Computed values

We ran HSE06 on r2SCAN geometries on a Ga atom (bonded to 5 O; 3.78 Å from the defect) at an O vacancy holding two H (charge 0; as two H on metals; the missing O was bonded to 2 Ga and 1 Zn; nearest metals Ga at 1.9 Å, Zn at 2.1 Å, Ga at 2.5 Å, Ga at 3.1 Å and Zn at 3.4 Å) in InGaZnO4 in the amorphous state (remark: such values missed their lab check; a learned potential made the glass) and found that its quadrupole interaction constant C_Q of the ⁷¹Ga nucleus is 8.8 MHz.